{"compound": "BiMgSrF", "space_group": "P4/nmm", "system": "valence-band holes", "method": "HSE06 + spin-orbit coupling", "Seebeck coefficient at 900 K (doping 1e+18 per cm³) [μV/K]": 412, "Seebeck coefficient at 900 K (doping 1e+19 per cm³) [μV/K]": 391, "Seebeck coefficient at 900 K (doping 1e+20 per cm³) [μV/K]": 214, "Seebeck coefficient at 900 K (doping 1e+21 per cm³) [μV/K]": 105}
{"compound": "PdZnF6", "space_group": "R-3", "system": "electron carriers", "method": "r²SCAN + spin-orbit coupling", "Seebeck coefficient at 900 K (doping 1e+18 per cm³) [μV/K]": -862, "Seebeck coefficient at 900 K (doping 1e+19 per cm³) [μV/K]": -663, "Seebeck coefficient at 900 K (doping 1e+20 per cm³) [μV/K]": -465, "Seebeck coefficient at 900 K (doping 1e+21 per cm³) [μV/K]": -267}
{"compound": "Y2SrF8", "space_group": "C2/m", "system": "electron carriers", "method": "HSE06 + spin-orbit coupling", "Seebeck coefficient at 900 K (doping 1e+18 per cm³) [μV/K]": -628, "Seebeck coefficient at 900 K (doping 1e+19 per cm³) [μV/K]": -430, "Seebeck coefficient at 900 K (doping 1e+20 per cm³) [μV/K]": -239, "Seebeck coefficient at 900 K (doping 1e+21 per cm³) [μV/K]": -90}
{"compound": "W2InRbO8", "space_group": "P-3m1", "system": "valence-band holes", "method": "HSE06 + spin-orbit coupling", "Seebeck coefficient at 900 K (doping 1e+18 per cm³) [μV/K]": 852, "Seebeck coefficient at 900 K (doping 1e+19 per cm³) [μV/K]": 654, "Seebeck coefficient at 900 K (doping 1e+20 per cm³) [μV/K]": 455, "Seebeck coefficient at 900 K (doping 1e+21 per cm³) [μV/K]": 257}
{"compound": "Ti2ReB2", "space_group": "P4/mbm", "system": "electrons", "method": "HSE06 + spin-orbit coupling", "Seebeck coefficient at 900 K (doping 1e+18 per cm³) [μV/K]": 16, "Seebeck coefficient at 900 K (doping 1e+19 per cm³) [μV/K]": 16, "Seebeck coefficient at 900 K (doping 1e+20 per cm³) [μV/K]": 16, "Seebeck coefficient at 900 K (doping 1e+21 per cm³) [μV/K]": 14}
{"compound": "MgLiAsO4", "space_group": "Pnma", "system": "electron carriers", "method": "HSE06 + spin-orbit coupling", "Seebeck coefficient at 900 K (doping 1e+18 per cm³) [μV/K]": -548, "Seebeck coefficient at 900 K (doping 1e+19 per cm³) [μV/K]": -351, "Seebeck coefficient at 900 K (doping 1e+20 per cm³) [μV/K]": -168}
{"compound": "TiCu4S4", "space_group": "I-42m", "system": "electron carriers", "method": "HSE06 + spin-orbit coupling", "Seebeck coefficient at 900 K (doping 1e+18 per cm³) [μV/K]": -762, "Seebeck coefficient at 900 K (doping 1e+19 per cm³) [μV/K]": -563, "Seebeck coefficient at 900 K (doping 1e+20 per cm³) [μV/K]": -367, "Seebeck coefficient at 900 K (doping 1e+21 per cm³) [μV/K]": -184}
{"compound": "ZrHfBa2S6", "space_group": "Fm-3m", "system": "valence-band holes", "method": "HSE06 + spin-orbit coupling", "Seebeck coefficient at 900 K (doping 1e+18 per cm³) [μV/K]": 732, "Seebeck coefficient at 900 K (doping 1e+19 per cm³) [μV/K]": 559, "Seebeck coefficient at 900 K (doping 1e+20 per cm³) [μV/K]": 362, "Seebeck coefficient at 900 K (doping 1e+21 per cm³) [μV/K]": 170}
{"compound": "Sc2Se3O10", "space_group": "P21/c", "system": "valence-band holes", "method": "HSE06", "remark": "The holes are so heavy that they may hop rather than move in bands, which the calculation assumes", "Seebeck coefficient at 900 K (doping 1e+18 per cm³) [μV/K]": 774, "Seebeck coefficient at 900 K (doping 1e+19 per cm³) [μV/K]": 576, "Seebeck coefficient at 900 K (doping 1e+20 per cm³) [μV/K]": 377, "Seebeck coefficient at 900 K (doping 1e+21 per cm³) [μV/K]": 177}
{"compound": "PtMgLa2O6", "space_group": "R-3", "system": "electron carriers", "method": "r²SCAN + spin-orbit coupling", "Seebeck coefficient at 900 K (doping 1e+18 per cm³) [μV/K]": -788, "Seebeck coefficient at 900 K (doping 1e+19 per cm³) [μV/K]": -590, "Seebeck coefficient at 900 K (doping 1e+20 per cm³) [μV/K]": -392, "Seebeck coefficient at 900 K (doping 1e+21 per cm³) [μV/K]": -196}
{"compound": "PtZn2O4", "space_group": "P4322", "system": "electron carriers", "method": "HSE06 + spin-orbit coupling", "Seebeck coefficient at 900 K (doping 1e+18 per cm³) [μV/K]": -704, "Seebeck coefficient at 900 K (doping 1e+19 per cm³) [μV/K]": -506, "Seebeck coefficient at 900 K (doping 1e+20 per cm³) [μV/K]": -310, "Seebeck coefficient at 900 K (doping 1e+21 per cm³) [μV/K]": -130}
{"compound": "Ca5Te4Se", "space_group": "Immm", "system": "valence-band holes", "method": "r²SCAN + spin-orbit coupling", "Seebeck coefficient at 900 K (doping 1e+18 per cm³) [μV/K]": 591, "Seebeck coefficient at 900 K (doping 1e+19 per cm³) [μV/K]": 395, "Seebeck coefficient at 900 K (doping 1e+20 per cm³) [μV/K]": 210, "Seebeck coefficient at 900 K (doping 1e+21 per cm³) [μV/K]": 67}
{"compound": "CdMgTe2", "space_group": "P3m1", "system": "valence-band holes", "method": "r²SCAN + spin-orbit coupling", "remark": "The undoped crystal's own electrons and holes change the coefficient by 10 μV/K or more up to 10¹⁸ per cm³ at 900 K, and the second set's often at heavier doping and lower temperature too. Those values hang on the gap, and on giving electrons and holes the same relaxation time. r2SCAN usually makes a gap too narrow. HSE06 gives these bands a gap of 1.52 eV", "Seebeck coefficient at 900 K (doping 1e+18 per cm³) [μV/K]": 676, "Seebeck coefficient at 900 K (doping 1e+19 per cm³) [μV/K]": 489, "Seebeck coefficient at 900 K (doping 1e+20 per cm³) [μV/K]": 293, "Seebeck coefficient at 900 K (doping 1e+21 per cm³) [μV/K]": 117}
{"compound": "SnAl2Ga3La3O14", "space_group": "P321", "system": "electron carriers", "method": "r²SCAN + spin-orbit coupling", "Seebeck coefficient at 900 K (doping 1e+18 per cm³) [μV/K]": -538, "Seebeck coefficient at 900 K (doping 1e+19 per cm³) [μV/K]": -341, "Seebeck coefficient at 900 K (doping 1e+20 per cm³) [μV/K]": -158}
{"compound": "V3BiSr2O11", "space_group": "P-1", "system": "valence-band holes", "method": "r²SCAN + spin-orbit coupling", "remark": "The holes are so heavy that they may hop rather than move in bands, which the calculation assumes", "Seebeck coefficient at 900 K (doping 1e+18 per cm³) [μV/K]": 746, "Seebeck coefficient at 900 K (doping 1e+19 per cm³) [μV/K]": 547, "Seebeck coefficient at 900 K (doping 1e+20 per cm³) [μV/K]": 348, "Seebeck coefficient at 900 K (doping 1e+21 per cm³) [μV/K]": 144}
{"compound": "ScPSe2S2", "space_group": "P-1", "system": "holes", "method": "HSE06 + spin-orbit coupling", "Seebeck coefficient at 900 K (doping 1e+18 per cm³) [μV/K]": 774, "Seebeck coefficient at 900 K (doping 1e+19 per cm³) [μV/K]": 576, "Seebeck coefficient at 900 K (doping 1e+20 per cm³) [μV/K]": 378, "Seebeck coefficient at 900 K (doping 1e+21 per cm³) [μV/K]": 189}
{"compound": "tetragonal LaOF", "space_group": "P4/nmm", "system": "holes", "method": "r²SCAN + spin-orbit coupling", "Seebeck coefficient at 900 K (doping 1e+18 per cm³) [μV/K]": 862, "Seebeck coefficient at 900 K (doping 1e+19 per cm³) [μV/K]": 664, "Seebeck coefficient at 900 K (doping 1e+20 per cm³) [μV/K]": 466, "Seebeck coefficient at 900 K (doping 1e+21 per cm³) [μV/K]": 267}
{"compound": "BiGaZrO5", "space_group": "C2/c", "system": "holes", "method": "r²SCAN + spin-orbit coupling", "Seebeck coefficient at 900 K (doping 1e+18 per cm³) [μV/K]": 705, "Seebeck coefficient at 900 K (doping 1e+19 per cm³) [μV/K]": 507, "Seebeck coefficient at 900 K (doping 1e+20 per cm³) [μV/K]": 314, "Seebeck coefficient at 900 K (doping 1e+21 per cm³) [μV/K]": 144}
{"compound": "MoTe2", "space_group": "P-6m2", "system": "electron carriers", "method": "r²SCAN + spin-orbit coupling", "remark": "The undoped crystal's own electrons and holes change the coefficient by 10 μV/K or more up to 10¹⁹ per cm³ at 900 K, and the second set's often at heavier doping and lower temperature too. Those values hang on the gap, and on giving electrons and holes the same relaxation time. r2SCAN usually makes a gap too narrow. HSE06 gives these bands a gap of 1.17 eV", "Seebeck coefficient at 900 K (doping 1e+18 per cm³) [μV/K]": -369, "Seebeck coefficient at 900 K (doping 1e+19 per cm³) [μV/K]": -544, "Seebeck coefficient at 900 K (doping 1e+20 per cm³) [μV/K]": -364, "Seebeck coefficient at 900 K (doping 1e+21 per cm³) [μV/K]": -178}
{"compound": "Zr2YLaO7", "space_group": "Imma", "system": "valence-band holes", "method": "HSE06 + spin-orbit coupling", "Seebeck coefficient at 900 K (doping 1e+18 per cm³) [μV/K]": 820, "Seebeck coefficient at 900 K (doping 1e+19 per cm³) [μV/K]": 622, "Seebeck coefficient at 900 K (doping 1e+20 per cm³) [μV/K]": 423, "Seebeck coefficient at 900 K (doping 1e+21 per cm³) [μV/K]": 224}
{"compound": "AuBiSeS", "space_group": "R3m", "system": "electron carriers", "method": "r²SCAN + spin-orbit coupling", "remark": "The undoped crystal's own electrons and holes change the coefficient by 10 μV/K or more up to 10¹⁹ per cm³ at 600 K and up to 10¹⁹ at 900 K, and the second set's often at heavier doping and lower temperature too. Those values hang on the gap, and on giving electrons and holes the same relaxation time. r2SCAN usually makes a gap too narrow. HSE06 gives these bands a gap of 0.71 eV", "Seebeck coefficient at 900 K (doping 1e+18 per cm³) [μV/K]": -46, "Seebeck coefficient at 900 K (doping 1e+19 per cm³) [μV/K]": -119, "Seebeck coefficient at 900 K (doping 1e+20 per cm³) [μV/K]": -141}
{"compound": "Mg4BaSi3", "space_group": "P4/mmm", "system": "electron carriers", "method": "r²SCAN + spin-orbit coupling", "remark": "The undoped crystal's own electrons and holes change the coefficient by 10 μV/K or more up to 10²⁰ per cm³ at 300 K, up to 10²⁰ at 600 K and up to 10²⁰ at 900 K, and the second set's often at heavier doping and lower temperature too. Those values, of which some even have their sign reversed, hang on the overlap, and on giving electrons and holes the same relaxation time. r2SCAN can close a real gap. HSE06 gives these bands no gap", "Seebeck coefficient at 900 K (doping 1e+18 per cm³) [μV/K]": 42, "Seebeck coefficient at 900 K (doping 1e+19 per cm³) [μV/K]": 41, "Seebeck coefficient at 900 K (doping 1e+20 per cm³) [μV/K]": 28, "Seebeck coefficient at 900 K (doping 1e+21 per cm³) [μV/K]": -53}
{"compound": "Sn2O3", "space_group": "C2/m", "system": "valence-band holes", "method": "HSE06 + spin-orbit coupling", "Seebeck coefficient at 900 K (doping 1e+18 per cm³) [μV/K]": 740, "Seebeck coefficient at 900 K (doping 1e+19 per cm³) [μV/K]": 542, "Seebeck coefficient at 900 K (doping 1e+20 per cm³) [μV/K]": 344, "Seebeck coefficient at 900 K (doping 1e+21 per cm³) [μV/K]": 149}
{"compound": "Tl3AsO4", "space_group": "P63", "system": "valence-band holes", "method": "HSE06 + spin-orbit coupling", "Seebeck coefficient at 900 K (doping 1e+18 per cm³) [μV/K]": 744, "Seebeck coefficient at 900 K (doping 1e+19 per cm³) [μV/K]": 546, "Seebeck coefficient at 900 K (doping 1e+20 per cm³) [μV/K]": 347, "Seebeck coefficient at 900 K (doping 1e+21 per cm³) [μV/K]": 152}
{"compound": "Cd2MgO3", "space_group": "P-3m1", "system": "electron carriers", "method": "HSE06 + spin-orbit coupling", "Seebeck coefficient at 900 K (doping 1e+18 per cm³) [μV/K]": -447, "Seebeck coefficient at 900 K (doping 1e+19 per cm³) [μV/K]": -254, "Seebeck coefficient at 900 K (doping 1e+20 per cm³) [μV/K]": -95}
{"compound": "CdYbGe", "space_group": "P-62m", "system": "electron carriers", "method": "r²SCAN + spin-orbit coupling", "remark": "The undoped crystal's own electrons and holes change the coefficient by 10 μV/K or more up to 10²⁰ per cm³ at 300 K, up to 10²¹ at 600 K and up to 10²¹ at 900 K, and the second set's often at heavier doping and lower temperature too. Those values hang on the overlap, and on giving electrons and holes the same relaxation time. r2SCAN can close a real gap", "Seebeck coefficient at 900 K (doping 1e+18 per cm³) [μV/K]": -101, "Seebeck coefficient at 900 K (doping 1e+19 per cm³) [μV/K]": -101, "Seebeck coefficient at 900 K (doping 1e+20 per cm³) [μV/K]": -100, "Seebeck coefficient at 900 K (doping 1e+21 per cm³) [μV/K]": -90}
{"compound": "Sr3CaSe4", "space_group": "Cmmm", "system": "holes", "method": "HSE06 + spin-orbit coupling", "Seebeck coefficient at 900 K (doping 1e+18 per cm³) [μV/K]": 647, "Seebeck coefficient at 900 K (doping 1e+19 per cm³) [μV/K]": 449, "Seebeck coefficient at 900 K (doping 1e+20 per cm³) [μV/K]": 257, "Seebeck coefficient at 900 K (doping 1e+21 per cm³) [μV/K]": 105}
{"compound": "ZnBeSe2", "space_group": "P-4m2", "system": "holes", "method": "HSE06 + spin-orbit coupling", "Seebeck coefficient at 900 K (doping 1e+18 per cm³) [μV/K]": 650, "Seebeck coefficient at 900 K (doping 1e+19 per cm³) [μV/K]": 454, "Seebeck coefficient at 900 K (doping 1e+20 per cm³) [μV/K]": 268, "Seebeck coefficient at 900 K (doping 1e+21 per cm³) [μV/K]": 123}
{"compound": "Cu3AsSe2S2", "space_group": "C2", "system": "electron carriers", "method": "HSE06 + spin-orbit coupling", "Seebeck coefficient at 900 K (doping 1e+18 per cm³) [μV/K]": 24, "Seebeck coefficient at 900 K (doping 1e+19 per cm³) [μV/K]": -30, "Seebeck coefficient at 900 K (doping 1e+20 per cm³) [μV/K]": -178, "Seebeck coefficient at 900 K (doping 1e+21 per cm³) [μV/K]": -83}
{"compound": "HfBa4O6", "space_group": "R-3c", "system": "valence-band holes", "method": "HSE06 + spin-orbit coupling", "Seebeck coefficient at 900 K (doping 1e+18 per cm³) [μV/K]": 756, "Seebeck coefficient at 900 K (doping 1e+19 per cm³) [μV/K]": 557, "Seebeck coefficient at 900 K (doping 1e+20 per cm³) [μV/K]": 361, "Seebeck coefficient at 900 K (doping 1e+21 per cm³) [μV/K]": 180}
{"compound": "Bi4O7", "space_group": "P-1", "system": "electrons", "method": "HSE06 + spin-orbit coupling", "Seebeck coefficient at 900 K (doping 1e+18 per cm³) [μV/K]": -659, "Seebeck coefficient at 900 K (doping 1e+19 per cm³) [μV/K]": -461, "Seebeck coefficient at 900 K (doping 1e+20 per cm³) [μV/K]": -265, "Seebeck coefficient at 900 K (doping 1e+21 per cm³) [μV/K]": -86}
{"compound": "In2Te2Se", "space_group": "I41md", "system": "valence-band holes", "method": "HSE06 + spin-orbit coupling", "Seebeck coefficient at 900 K (doping 1e+18 per cm³) [μV/K]": 654, "Seebeck coefficient at 900 K (doping 1e+19 per cm³) [μV/K]": 457, "Seebeck coefficient at 900 K (doping 1e+20 per cm³) [μV/K]": 273, "Seebeck coefficient at 900 K (doping 1e+21 per cm³) [μV/K]": 116}